Calculated properties

* HfO2 in the polar orthorhombic Pca2_1 structure doped with Sn at 3.12% of cation sites and containing uncompensated O vacancies at 1.56% of O sites, cell relaxed to zero stress, single Hf31SnO63 SQS, lowest-energy polarization inversion path found with no imposed uniformity, 32 f.u.: r2SCAN+rVV10 (remark: the saddle is unconfirmed) volume per cation site (at the transition state) 32.86 Å³, computed band gap (at the transition state) 3.2 eV
* near-interface Ga dangling bond with three N back-bonds at Si3N4 on both polar faces of Al0.25Ga0.75N, cation-polar (0001) Al0.25Ga0.75N/Si3N4 interface #1, site 0.6 Å into Al0.25Ga0.75N: DFT-HSE06 (remark: one site in one model; the defect moves or rebonds away from this site) net spin moment (charge state -1) 0.00 μB, length of the Ga atom's shortest bond, to N (charge state -1) 1.991 Å, intrinsic atomic orbital (IAO) charge of the Ga atom (charge state -1) 0.56 e
* adsorbed NH3 + adsorbed O → adsorbed NH2 + adsorbed OH on Al-terminated RuAl(100): rev-vdW-DF2 (remark: this method missed its lab check; a lower minimum lies just before the saddle; the top lies below the separated reactants or products) activation barrier from the separately adsorbed reactants -0.23 eV
* the reaction CH3NH2* → CH3NH* + H* on Si-terminated IrSi(011) (axes b < a < c): RPBE//rev-vdW-DF2 activation barrier from the adsorbed reactant 0.80 eV, energy of the transition state relative to the gas-phase reactant -0.13 eV
* gaseous Ta(SiH3)Cl4, name: tetrachloro(silyl)tantalum: ωB97M-V//ωB97X-D3(BJ) Si 3p share of the orbital emptied by vertical ionization 31 %, Ta 5d share of the orbital emptied by vertical ionization 27 %, Cl 3p share of the orbital emptied by vertical ionization 26 %, H 1s share of the orbital emptied by vertical ionization 7 %, share of the orbital emptied by vertical ionization that lies outside the free atoms' occupied shells 5 %, root-mean-square radius of the orbital emptied by vertical ionization 2.0 Å
* HF-assisted Si(NHSiH3)3-NH2 + H2O reaction (aqueous Si–N cleavage, silicon nitride cluster model), explicit solvation by 3 further H2O, 1 mol dm⁻³ etchant, by an associative mechanism: LC-ωPBE-D3(BJ)/SMD//B3LYP-D4 (remark: this method missed its lab check) Gibbs energy of the reactant complex relative to the separated reactants (25 °C) -7.1 kJ/mol, Gibbs energy of the first transition state relative to the separated reactants (Si-O forms and H transfer, 25 °C) 39.6 kJ/mol, Gibbs energy of the intermediate relative to the separated reactants (adduct, 25 °C) 10.3 kJ/mol, Gibbs energy of the product complex relative to the separated reactants (25 °C) -63.2 kJ/mol
* 4H-CSi, tantalum interstitial defect (Ta(i)), M_tot = 0 μ_B at q = +1, M_tot = 1 μ_B at q = 0: HISS (remark: a lower electronic state was found; such values missed their lab check) vertical emission energy if radiative (electron capture at charge +1) 0.44 eV, vertical photoionization energy (electron release from charge 0) 1.49 eV, vertical emission energy if radiative (hole capture at charge 0) 2.19 eV, vertical photoionization energy (hole release from charge +1) 3.24 eV
* reaction 3 RhH(PF3)4(g) + 4 SiH4(g) → Rh3Si4(s) + 12 PF3(g) + 19/2 H2(g): r2SCAN+rVV10//rev-vdW-DF2 (remark: this method missed its lab check, putting depositions too far uphill) electronic reaction energy 2.46 eV, reaction free energy with each gas at 1 bar (200 °C) -8.03 eV, reaction free energy with each gas at 1 bar (300 °C) -10.00 eV, reaction free energy with each gas at 1 bar (400 °C) -11.95 eV
* H2O2-mediated Si–Si oxidation in water at the Si(OH)F-Si edge unit of a Si(100) cluster model (ten-atom Si cage, dangling bonds saturated with hydrogen), extra explicit H2O: 3, etchant: 1 mol/L, reaction type: multistep oxidation: ωB97M-V/SMD//B3LYP-D4 (remark: this method missed its lab check) electronic energy of the reactant complex relative to the separated reactants -37.4 kJ/mol, electronic energy of the first transition state relative to the separated reactants (Si-O forms and H transfer) -17.2 kJ/mol, electronic energy of the intermediate relative to the separated reactants (adduct) -21.7 kJ/mol, electronic energy of the second transition state relative to the separated reactants (Si-O forms, Si-Si breaks, O-O breaks and H transfer) 4.5 kJ/mol, electronic energy of the product complex relative to the separated reactants -565.7 kJ/mol
* the gas-phase dissociative ionization e⁻ + Y(EtCp) → Y⁺ + EtCp + 2 e⁻: PBE0-D3(BJ)//ωB97X-D3(BJ) (remark: not checked against measurements; a ground state's spin is unsure) thermochemical threshold energy at 0 K 10.15 eV
* the gas-phase dissociation P(NH2)2 → P(NH2) + NH2: CCSD(T)//ωB97X-D3(BJ) (remark: not checked against measurements; a ground state's spin is unsure) bond dissociation energy at 0 K 3.27 eV
* W (space group Im-3m, cubic), Ni solute–vacancy exchange jump into a neighboring W site, jump vector (0.5, 0.5, 0.5) in fractional coordinates, jump length 2.74 Å: DFT-PBEsol (remark: not checked against measurements; not relaxed in its magnetic state) energy barrier 0.69 eV
* AlEt3 adsorbed on hydroxylated α-Al2O3(0001), with 15.3 bridging OH per nm², intact molecule, surface coverage 0.73 nm^-2: r2SCAN+rVV10 deformation energy of the surface 0.38 eV, deformation energy of the adsorbate 0.77 eV, interaction energy of the deformed adsorbate and surface -2.97 eV, nonlocal dispersion term of the adsorption energy -0.58 eV
* amorphous phase of Hf2Si2O5N2, reaction Hf-N + H2O → Hf-OH + H-N of one molecule with one Hf-N bond, at one 2.08 Å bond picked for a low transition state and for a low product, with the attacked Hf bonded to 3 N and 2 O, and the leaving N to 1 Si and 2 Hf at angles of 97° and 117° to the bond: r2SCAN+rVV10 (remark: this method missed its lab check on reaction energies; a learned potential made the glass; other bonds change too; the search is unsure in glasses with a metal; the attacked bond doesn't fully break) reaction energy (from the free gas and the empty glass, negative if favourable) -1.78 eV
* gaseous SnH2(NMe3), name: dihydrido(trimethylamine)tin: ωB97M-V//ωB97X-D3(BJ) change in the cation's energy on relaxing from the neutral's geometry -0.50 eV
* 3-layer stack of BN in Ab Bc Ca stacking, stacking written from the bottom layer up, anion sites capitalized, field-effect doping with two symmetric gates, 300 K electronic temperature, no relaxation upon doping, top vacuum referenced to bottom vacuum, both extrapolated to the midpoint between the two surface atomic planes: rev-vdW-DF2 with spin-orbit coupling (remark: the same calculation in r2SCAN+rVV10 missed its lab check) electrostatic potential step with 3×10¹³ holes per cm² 22.7 mV, electrostatic potential step with 1×10¹³ holes per cm² 109.6 mV, electrostatic potential step with 0.3×10¹³ holes per cm² 216.3 mV, electrostatic potential step with no carriers 273.9 mV
* underdense amorphous InGaZnO4 of density 5.24 g/cm³, In atom (neighbours O at 2.04, 2.09, 2.10 and 2.10 Å; nearest metal Zn at 3.21 Å; 4.87 Å from the defect) at an O vacancy (charge +1; the missing O was bonded to 1 Ga and 2 Zn; nearest metals Ga at 1.9 Å, Zn at 2.3 Å, Zn at 2.3 Å, Zn at 3.1 Å and In at 3.7 Å): DFT-r2SCAN (remark: a learned potential made the glass; this form is never the stable one in HSE06) net s spin on the atom (in its PAW sphere) 0.002 electrons, net p spin on the atom (in its PAW sphere) 0.001 electrons, net d spin on the atom (in its PAW sphere) 0.000 electrons
* POF3/Ir(111) adsorption system: rev-vdW-DF2 (remark: this method missed its lab check) adsorption energy (negative if bound) -0.42 eV, formation energy (against H2O(g), PH3(g), HF(g) and H2(g)) -2.17 eV
* polar orthorhombic (Pca21) Hf0.5Zr0.5O2 with Y on 6.25% of the cation sites and compensating vacancies on 1.56% of the O sites, (001) film at +3% biaxial strain, one quasi-random Hf15Zr15Y2O63 cell, uniform polarization reversal through the tetragonal structure: DFT-PBEsol (remark: not checked against measurements; the tetragonal structure is no minimum here, so the path may pass by others) energy of the reversed state relative to the start, with the dopants left in place 12.5 meV per formula unit, spontaneous polarization (half the charge switched along c) 37.9 μC/cm²
* the reaction AlF* + H* → Al* + HF* on Al/Ir-terminated IrAl(110): harmonic transition-state theory on RPBE//rev-vdW-DF2 (remark: no saddle was found on the path) log10 of the forward rate constant in s⁻¹ (200 °C, per site at unit coverages) -16.1, log10 of the forward rate constant in s⁻¹ (300 °C, per site at unit coverages) -10.9, log10 of the forward rate constant in s⁻¹ (400 °C, per site at unit coverages) -7.3
* baddeleyite-type HfO2, carbon interstitial defect (C(i)), total magnetic moment 1 μB for q = +3 and 0 μB for q = +2, metastable configuration at q = +3: DFT-r2SCAN (remark: one charge is never the lowest (negative U); such values missed their lab check) effective phonon energy (charge +3, along the +3/+2 configuration coordinate) 29 meV, relaxation energy (charge +2, from the geometry of charge +3) 1.45 eV, Huang Rhys factor (charge +2, from the geometry of charge +3) 35, effective phonon energy (charge +2, along the +3/+2 configuration coordinate) 37 meV, emission width at 0 K (electron capture at charge +3) 0.61 eV
* Al(C2H5)Cl/NiAl(110) with mixed Al/Ni termination: rev-vdW-DF2 net Bader charge on the adsorbate 0.30 e, work function change on adsorption (one adsorbate per 0.94 nm²) -0.13 eV, highest harmonic wavenumber of the adsorbate 2973 cm-1
* amorphous SiC:H dielectric whose H atomic fraction is 42% (represented by Si40C44H60), one triplet O2 molecule, at the bottleneck in one periodic cell, closest contact 1.99 Å between O of the gas and H of the glass, opening centred 1.66 Å from the nearest atom of the undisturbed structure: r2SCAN on r2SCAN+rVV10 geometries (remark: not checked against measurements; the glass is a bond-switching model; the search can miss sites where the gas takes an electron or reacts) barrier to permeation (highest point of the easiest path through the glass, relative to the free gas) 1.05 eV, barrier to diffusion (highest point of the easiest path through the glass, relative to the lowest site) 0.94 eV
* electron-induced dipolar dissociation of gaseous IrO2(OH)2 into O⁻ and IrO(OH)2⁺: ωB97M-V//ωB97X-D3(BJ) (remark: not checked against measurements) thermochemical threshold energy at 0 K 10.80 eV